Simulation summary

- nickel perrhenate [P-3], collinear up-up-down state: rev-vdW-DF2 mean distance to the nearest neighbour 1.772 Å